Simulation summary

In4TeSe2S [Fmm2]
functional: LAK
hole mass (harmonic mean over directions): 0.372 m_e